monoclinic Sr2Ca(BO3)2 in C2/c was studied in r2SCAN, where its rigidity modulus equals 38 GPa and its E-modulus equals 99 GPa. Within r2SCAN, monoclinic GdTa3O9 in P2_1/m is found to have a rigidity modulus of 93 GPa and an E-modulus of 230 GPa.